Computed values

| Formula | Symmetry | System | Theory | Remark | Result |
|---|---|---|---|---|---|
| zincblende InP | No. 216 | substitutional Rh on the In site, lowest-energy configuration for each charge state | HSE | - | V_rel (q = -1, EF = VBM) -13.9 Å3; relaxation volume at charge -1, Fermi level at the bottom of the conduction band -28.1 Å3; rate of change of the formation energy with equibiaxial tensile strain in (001), charge -1, Fermi level at the top of the valence band 56 meV/%; strain derivative of the defect formation energy under uniaxial tension along [110], charge state -1, Fermi level at the VBM 28 meV/% |
| diamond (C) | - | S substitutional paired with a native C interstitial, lowest-energy configuration for each charge state | HSE | - | V_rel (q = +1, EF = VBM) 16.5 Å3; relaxation volume at charge +1, Fermi level at the bottom of the conduction band 17.3 Å3; lower bound over defect orientations of the formation energy change per unit tensile biaxial strain in the (001) plane, charge +1, Fermi level at VBM -1095 meV/%; largest (most positive) strain derivative of the formation energy among defect orientations, (001) biaxial tension, charge state +1, Fermi level at the valence band maximum -551 meV/%; strain sensitivity of the defect formation energy under [110] uniaxial tensile stress, signed minimum over orientations (q = +1, Fermi level at VBM) -569 meV/%; maximum strain derivative of the defect formation energy over orientations, uniaxial tension along [110], charge state +1, Fermi level at the VBM -222 meV/% |
| hexagonal La2O3 | P-3m1 | Hf on La's site next to Zr on La's site, in its lowest form at each charge | DD-r2SCAN | not checked against measurements | V_rel (q = 0) -6.4 Å3; strain derivative of the formation energy in charge state 0 under tensile biaxial strain in the (001) plane 220 meV/%; strain derivative of the defect formation energy for uniaxial stress along [100] (tensile strain positive), charge state 0, minimum over defect orientations -47 meV/%; rate of change of the formation energy with uniaxial-stress tensile strain along [100], q = 0, highest value over orientations 88 meV/% |
| cubic Y2O3 | Ia-3 | Zr on Y's site next to Zr on Y's site, in its lowest form at each charge | HSE | not checked against measurements | V_rel (q = 0) -9.1 Å3; lowest (most negative or least positive) strain derivative of the formation energy among defect orientations, (001) biaxial tension, q = 0 73 meV/%; (dE_f/dε_∥)_max over orientations, (001) biaxial strain, tension positive, q = 0 106 meV/%; strain derivative of the defect formation energy for uniaxial stress along [110] (tensile strain positive), charge state 0, minimum over defect orientations 7 meV/%; rate of change of the formation energy with uniaxial-stress tensile strain along [110], q = 0, highest value over orientations 66 meV/% |